First-principles data

amorphous form of InGaZnO4, O atom (bonded to 1 In, 1 Ga and 1 Zn; 3.90 Å from the defect) at interstitial H (charge +1; as a hydroxyl; nearest metals Ga at 2.3 Å, In at 2.7 Å, In at 2.8 Å, Ga at 2.8 Å and In at 3.0 Å)
functional: HSE06 on r²SCAN geometries
remark: such values missed their lab check; a learned potential made the glass
electric quadrupole coupling constant C_Q of the O-17 nucleus: 4.70 MHz